With r2SCAN+rVV10, we obtain for Cu4Al in P2_13, No. 198 a work of adhesion to MgO(001) by r2SCAN+rVV10 of 0.89 J/m², an energy of the interface with MgO(001) by r2SCAN+rVV10 of 2.32 J/m² and a wetting ratio with MgO(001) by r2SCAN+rVV10 of 0.23.

Calculations on Cmcm NbB(001) on P-1 Ca2V2O7(001) with r2SCAN+rVV10 yield a shortest distance across of 2.03 Å and an interface dipole of -0.342 eV.

With r2SCAN+rVV10, we obtain for P6_3/mmc Mg(0001)/Pnma Sb2Se3(100) a shortest distance across of 2.54 Å and an interface dipole of -0.589 eV.

With r2SCAN+rVV10 with HSE06 band edges, we obtain for Fm-3m Al(110) on Pnnm OsAs2(010), fit 3 (remark: this method failed a lab check: a barrier's change between two metals on one substrate) an electron barrier of 0.230 eV and a hole barrier of 1.02 eV.

Calculations on P4/mmm TiAl(001) on P-3m1 Ge2As2Te5(0001) with r2SCAN+rVV10 with HSE06 band edges (remark: this method failed a lab check: a barrier's change between two metals on one substrate) yield an electron barrier of 0.000641 eV and a hole barrier of 0.451 eV.

Calculations on Zn(0001) on Ti-ended Ti2AlC(0001) (211 MAX structure) with r2SCAN+rVV10 yield a work of separation of 3.57 J/m² and a spacing of 2.26 Å.

Calculations on an Al0.8125In0.1875N/Ga0.875Al0.125N heterostructure on ZnO(0001) with HSE06 with spin–orbit coupling (remark: this method failed a lab check: barrier for holes) yield a hole barrier from the first layer into the second of -0.184 eV.

Calculations on Ag(111)/rhombohedral trifluoride-type AlF3(01−12) with r2SCAN+rVV10 (remark: this method failed a lab check: a work of adhesion's change between two substrates) yield a work of separation of 0.340 J/m², a work of adhesion (at most twice the metal's surface energy) of 0.342 J/m² and a contact angle of 136 degrees.